orthorhombic HfPtSi in Pnma, biaxially strained by +2% in the (001) plane, cell otherwise fixed | GGA-PBEsol | energy relative to the unstrained cell 17.36 meV/atom | mean in-plane stress, positive in tension 8.475 GPa
tetragonal BaCaTi$_2$O$_6$ in P4/mmm, +3% equibiaxial strain in (110) | MACE-MPA-0 (machine-learned potential) | energy relative to the unstrained cell 23.12 meV/atom | mean in-plane stress, positive in tension 9.402 GPa
trigonal Si$_6$GeSn$_5$ in P3m1, -1% equibiaxial strain in (0001) | GFN1-xTB (tight binding) | energy relative to the unstrained cell 1.626 meV/atom | mean in-plane stress, positive in tension -1.080 GPa
trigonal GeSi$_3$ in P3m1, +1.6% axial strain in the [0001] direction | GGA-PBEsol | energy relative to the unstrained cell 3.026 meV/atom | uniaxial stress, positive in tension 2.949 GPa
rhombohedral Y$_4$AgHg$_2$In in R$\bar{3}$m, applied [0001]–[11$\bar{2}$0] shear of +2.25% | PET-OMat-S (machine-learned potential) | energy relative to the unstrained cell 0.794 meV/atom | shear stress 0.443 GPa
tetragonal Sr$_2$HfSnO$_6$ in P4/m, biaxially strained by +2% in the (001) plane, cell otherwise fixed | GGA-PBEsol | energy relative to the unstrained cell 10.94 meV/atom | mean in-plane stress, positive in tension 6.507 GPa
trigonal PbSi$_3$C$_4$ in P3m1, +1.5% axial strain in the [11$\bar{2}$0] direction | GGA-PBEsol | energy relative to the unstrained cell 2.802 meV/atom | uniaxial stress, positive in tension 4.972 GPa
orthorhombic Na$_3$Ag$_2$F$_5$ in Immm, +1% axial strain in the [001] direction | PET-MAD-S 1.6 (machine-learned potential) | energy relative to the unstrained cell 0.190 meV/atom | uniaxial stress, positive in tension 0.445 GPa
rhombohedral In$_2$Ga$_3$As$_5$ in R3m, +3% equibiaxial strain in (0001) | PET-MAD-S 1.6 (machine-learned potential) | energy relative to the unstrained cell 16.58 meV/atom | mean in-plane stress, positive in tension 3.451 GPa
hexagonal TiMoTe$_4$ in P$\bar{6}$m2, -3% equibiaxial strain in (0001) | rev-vdW-DF2 (remark: doubtful) | energy relative to the unstrained cell 15.49 meV/atom
tetragonal CsRbCl$_2$ in P4/mmm, +1% equibiaxial strain in (001) | GGA-PBE | energy relative to the unstrained cell 0.614 meV/atom | mean in-plane stress, positive in tension 0.377 GPa
trigonal HfTiSi$_2$C$_4$ in P3m1, +1.5% equibiaxial strain in (0001) | PET-OMAD-S (machine-learned potential) | energy relative to the unstrained cell 5.891 meV/atom | mean in-plane stress, positive in tension 4.891 GPa